Compound  Symmetry  Case  Theory  Remark  Surface energy σ [J/m2]
marcasite FeTe2  Pnnm  (001) surface, 11.5 Å film  RPBE  doubtful: it includes the strain energy of another functional's geometry  1.03
TiMoC  I-4m2  (100) surface, 4.2 Å film  MACE-MPA-0 (machine-learned potential)  -  2.15
MgZn$_{2}$O$_{3}$  #156  (11-20)-oriented surface, 4.9 Å slab  DFT-PBE  -  1.04
2H-ZnS  -  (11-20)-oriented surface, 7.7 Å slab  DFT-r2SCAN  -  0.49
Ge$_{2}$SiC  #156  (11-20)-oriented surface, 8.7 Å slab  DFT-r2SCAN  doubtful: it includes the strain energy of another functional's geometry  0.39
hcp Hf  P63/mmc  (0001) surface, 7.6 Å film  DFT-PBEsol  doubtful: it includes the strain energy of another functional's geometry  1.95
AlNO4  P21  (001) surface, 7.9 Å film  DFT-PBEsol  -  -1.08
AuIn$_{2}$Sn$_{2}$  #12  (001)-oriented surface, 19.1 Å slab  DFT-PBE  -  0.34
TiVC2  P4/mmm  (110) surface, 10.5 Å film  SevenNet-l3i5 (machine-learned potential)  -  1.65
MnCo  P-6m2  (11-20) surface, 3.7 Å film  MEAM (force field)  -  1.79
Ag$_{2}$F  #164  (11-20)-oriented surface, 7.2 Å slab  PBE+D4  -  0.96
PtCuAl$_{4}$  #97  (100)-oriented surface, 9.2 Å slab  DFT-PBE  -  1.29
CaMgS$_{2}$  #166  (11-20)-oriented surface, 3.8 Å slab  DFT-PBEsol  -  0.73
HgZnO2  Cmmm  (110) surface, 18.3 Å film  SevenNet-l3i5 (machine-learned potential)  -  0.21
Ga$_{3}$P$_{2}$As  #119  (100)-oriented surface, 7.8 Å slab  SCAN  doubtful: it includes the strain energy of another functional's geometry  0.84
Co$_{2}$GeSi  #4  (001)-oriented surface, 9.1 Å slab  DFT-PBEsol  doubtful: it includes the strain energy of another functional's geometry  2.23